Within HSE06, a vacancy on the Ga site near the interface of SiO2 on both polar surfaces of GaN (6.0 Å into the GaN from interface 1 (Ga-face (0001) GaN against SiO2), site bonded to 4 N) (remark: one site in one model) is found to have a net spin magnetic moment in charge state 0 of 3 μB, a shortest N-N distance across the vacancy in charge state 0 of 3.31 Å and a largest local magnetic moment by Hirshfeld analysis, on N, charge state 0 of 0.68 μB.

one O2 molecule on free-standing monolayer h-BN with a triangular nine-atom hole (six B and three N) whose 9 rim atoms each carry one H (in its physisorption well) was studied in RPBE-D3(0) on r2SCAN+rVV10 geometries, where its total spin moment Ms equals 2 μB.

Within HSE06, an Al vacancy near the interface of Si3N4 on the polar faces of Al0.25Ga0.75N (3.9 Å into the Al0.25Ga0.75N from interface 2, the N face, (000-1), of Al0.25Ga0.75N against Si3N4, at a site bonded to 4 N) (remark: one site in one model; the defect moves or rebonds away from this site) is found to have a net spin magnetic moment in charge state +3 of 0.00 μB and a shortest N-N distance across the vacancy in charge state +3 of 1.26 Å.

Within HSE06, interstitial oxygen near the interface between amorphous HfO2 and the underlying amorphous InGa3Zn2O8 (depth of 0.7 Å in amorphous HfO2 from interface 1, 2 O neighbor(s) in charge state +2, 2 Hf and 2 Zn neighbor(s) in charge state -2) (remark: one site in one model) is found to have a net spin magnetic moment in charge state -2 of 0.00 μB, a nearest-neighbor distance of the O atom, to Zn, charge state -2 of 1.929 Å and an IAO partial charge on O (charge state -2) of -1.07 e.

N-decorated O vacancy near the interface of amorphous SiO2 on amorphous InGaZnO4 (6.3 Å into the a-InGaZnO4 from interface 2) was studied in HSE06 (remark: one site in one model), where its net spin magnetic moment in charge state +2 equals 1 μB, its nearest-neighbor distance of the N atom, to O, charge state +2 equals 1.348 Å, its IAO partial charge on N (charge state +2) equals -0.49 e and its largest local magnetic moment by Hirshfeld analysis, on N, charge state +2 equals 0.60 μB.

Within HSE06, an Al vacancy near the interface of SiO2 on the polar faces of Al0.25Ga0.75N (0.6 Å into the Al0.25Ga0.75N from interface 1, the metal face, (0001), of Al0.25Ga0.75N against SiO2, at a site bonded to 3 N + 1 O) (remark: one site in one model) is found to have a net spin magnetic moment in charge state +2 of 1 μB, a shortest N-N distance across the vacancy in charge state +2 of 1.16 Å and a largest local magnetic moment by Hirshfeld analysis, on N, charge state +2 of 0.47 μB.

Within HSE06+D3(BJ), the oxygen vacancy with added NH near the interface of amorphous HfO2 on monolayer WSe2 (2.0 Å into the a-HfO2 from interface 1) (remark: one site in one model; the passivant doesn't stay bonded at the defect) is found to have a net spin magnetic moment in charge state -2 of 0.00 μB.

N_Si at a Si dangling-bond site backed by three Si atoms near the Si(001)/Si2N2O interface (depth in Si = 1.0 Å, relative to interface 2) was studied in HSE06 (remark: one site in one model), where its net spin magnetic moment in charge state -2 equals 0.00 μB, its nearest-neighbor distance of the N atom, to Si, charge state -2 equals 1.683 Å and its IAO partial charge on N (charge state -2) equals -1.09 e.